{"compound": "substitutional nitrogen impurity (N_O) in amorphous InGaZnO4 prepared by melt quenching at 3 K/ps", "system": "O site with Ga–O = 1.87 Å, Zn–O = 2.06 Å and In–O = 2.12 Å before defect formation", "method": "DFT (r2SCAN)", "remark": "a learned potential made the glass; not checked against measurements, and a related check on crystals missed; a single hole may be bound too weakly; one site in one model", "(0/+) thermodynamic transition level below the conduction band edge [eV]": 0.86, "(-/0) thermodynamic transition level below the conduction band edge [eV]": 0.88, "(0/+) thermodynamic transition level above the valence band edge [eV]": 0.49, "(-/0) thermodynamic transition level above the valence band edge [eV]": 0.47}
{"compound": "gas-phase dissociative electron attachment e⁻ + ZrCp(NH2)2 → ZrCp(NH2) + NH2⁻", "method": "ωB97M-V//ωB97X-D3(BJ)", "remark": "not checked against measurements", "Eth (thermochemical, 0 K) [eV]": 3.73}
{"compound": "an isolated pair of neutral Li and Rh atoms", "system": "lowest electronic state found, relative to the separate atoms", "method": "scalar-relativistic MP2", "remark": "not checked against measurements", "interaction energy at a separation of 0.8 Å [eV]": 58.57, "interaction energy at a separation of 0.9 Å [eV]": 34.81, "interaction energy at a separation of 1 Å [eV]": 20.31, "interaction energy at a separation of 1.1 Å [eV]": 11.54, "interaction energy at a separation of 1.2 Å [eV]": 6.271, "interaction energy at a separation of 1.3 Å [eV]": 3.106}
{"compound": "gas-phase dissociation GeMe2(NH2)⁻ → GeMe2 + NH2⁻", "method": "ωB97M-V//ωB97X-D3(BJ)", "remark": "not checked against measurements; a structure keeps a stray imaginary mode", "ΔE of dissociation at 0 K [eV]": 3.04}